Computed values

Calculations on the mean spectrum of 32 random O atoms in a-InGaZnO4 at a low density of 5.53 g/cm³ (defect-free, 1 eV broadening, energy scale calibrated to ZnO's measured peak) with LAK with a full core hole on r2SCAN geometries (remark: not checked against measurements; a learned potential made the glass) yield an O K-edge XAS cross section at the maximum of the sole peak of 0.89 Mb.